r2SCAN+U, with HSE06's ε∞ gives YVO3 [Pnma] a highest Γ-point phonon frequency including LO–TO splitting of 710 cm-1.

DFT-r2SCAN predicts that the (201) surface of PtCd [P4/mmm] has a γ_surf of 1.31 J m-2.

r2SCAN+rVV10 gives cubic Ca2Sn [Fm-3m] a magnetic moment of 0.00 μB/atom.

DFT-r2SCAN gives the barium copper phosphide BaCu5P3 [#63] an E_form of -0.43 eV per atom.

r2SCAN+rVV10, against HSE06's band edges gives O at an interstitial site in ordered Sb2Se1.5S1.5 [#26] a donor CTL below the CB minimum of 1.22 eV.

r2SCAN+rVV10 gives the (111) surface of LiNdS2 [P21/c] (remark: perhaps lowered by a distortion) a γ_surf of 0.78 J m-2.

r2SCAN, against HSE06's band edges predicts that B on C's site in 2H-SiC [P63mc] has a deepest defect level measured from the nearest band edge of 0.91 eV and a depth of the impurity acceptor level above the top of the valence band of 0.91 eV.

r2SCAN+rVV10 gives Sr3SbP [#14] a density ρ of 4.06 g/cm3, a decomposition energy (negative if stable) of 43 meV atom⁻¹ and an atomisation energy per atom of 3.67 eV per atom.

DFT-r2SCAN predicts that the sodium bismuth titanium oxide NaBiTi2O6 [#146] has a fully quasi-harmonic mean linear thermal expansivity at room temperature computed with r2SCAN of 10.3 10⁻⁶/K and a r²SCAN fraction of the positive part of CTE(300 K) compensated by modes with γ_i < 0 of 3 %.

DFT-r2SCAN gives the calcium lutetium fluoride CaLuF5 [#15] a density ρ of 4.33 g/cm3, a decomposition energy (negative if stable) of 117 meV atom⁻¹ and an atomisation energy per atom of 5.73 eV per atom.

DFT-r2SCAN gives defect chalcopyrite HgGa2Se4 a volume of 26.1 Å³ per atom.

DFT-r2SCAN gives a neutral Ni vacancy in SrNiIr intermetallic [#74] (at the Ni-rich extreme) an E_f of 0.82 eV.

DFT-r2SCAN gives the copper ruthenium oxide CuRuO4 [#65] a shear modulus of elasticity of 87 GPa and an E-modulus of 229 GPa.

r2SCAN+rVV10 predicts that the (10-13) surface of BaLa2Te3 [P-3m1] has a work function of 2.24 eV.

DFT-r2SCAN gives the barium zinc silicide Ba2Zn3Si [#69] a volume of 27.7 Å³ per atom.

DFT-r2SCAN gives double perovskite Sr2LuBiO6 (spin-paired calculation) an E_form of -2.67 eV per atom.

DFT-r2SCAN gives LiPt3 intermetallic [#221] a bulk modulus B of 204 GPa.

r2SCAN+rVV10 gives Cu2BeSiTe4 [#82] a bulk modulus B of 62 GPa.

DFT-HSE06 gives Cu2InAlSeS3 [#1] a valence band complexity factor N_v*K* from HSE06 of 2.0, a m_h* in the lightest direction (HSE06) of 0.46 m₀, a maximum effective mass of holes over all directions with the HSE06 hybrid functional of 2.27 m₀, a minimum same-k energy spacing between the topmost valence band and the next near the valence band maximum in HSE06 of 0.02 eV, an assured N_v*K* for holes (HSE06) of 2.0 and an assured DOS mass m_d* for holes from HSE06 of 1.42 m₀.

DFT-r2SCAN predicts that the (021) surface of Bi2MgO5 [Pbca] has a γ_surf of 0.83 J m-2.

r2SCAN+rVV10 predicts that Y3SiN2 [#59] has a volume of 17.5 Å³ per atom.

DFT-r2SCAN gives a neutral O vacancy in strontium niobium oxide Sr3Nb2O7 [#139] (at the O-rich extreme) an E_f of 6.13 eV.

DFT-r2SCAN gives Sc5CO5 [#12] a density ρ of 4.01 g/cm3, a decomposition energy (negative if stable) of 57 meV atom⁻¹, an atomisation energy per atom of 6.91 eV per atom and a DOS(E_F) of 0.18 per eV per atom.

DFT-r2SCAN predicts that Ta4W3 intermetallic [#139] has a bulk modulus B of 243 GPa.

DFT-r2SCAN predicts that the (120) surface plane of silver palladium sulfide AgPd3S4 [#84] has a γ_surf of 0.76 J m-2.

DFT-r2SCAN gives alpha-RbN3 a computed energy gap of 4.70 eV.

DFT-r2SCAN predicts that the (301) surface of Sr3Nb4O12 [Im-3] has a γ_surf of 1.35 J m-2.

DFT-r2SCAN gives Ba3SiO5 [I4/mcm] (element: O, face: (0 0 1)) an O vacancy formation energy E_vac at the surface of 4.64 eV.

the study of a defect (r2SCAN, against HSE06's band edges, with one trapped carrier's self-interaction removed) predicts that substitutional Y on the Hf site in ordered Hf0.75Ti0.25O2 [#121] has a defect formation energy at mid-gap under the most favorable growth conditions of -0.17 eV.

DFT-HSE06 predicts that eta-phase Ti4Fe2O has a magnetic moment of 0.20 μB/atom.

r2SCAN+rVV10 predicts that the (110) surface of zinc-blende MgSe [F-43m] has an electron affinity χ from a semilocal functional of 3.23 eV and an ionization potential (semilocal DFT) of 6.56 eV.

r2SCAN+D4 gives the (40-1) surface plane of As2TeSe6 [#12] a work function of 5.03 eV.